Calculations on a Si dangling bond (backed by three O) with added H near the interface of SiO2 on Si(001) (model 4) (3.3 Å into the a-SiO₂ from interface 1) with HSE (remark: one site in one model; shallow levels aren't counted; a lower structure may be missing) yield a stable charge across the gap of Si of 0.00 e.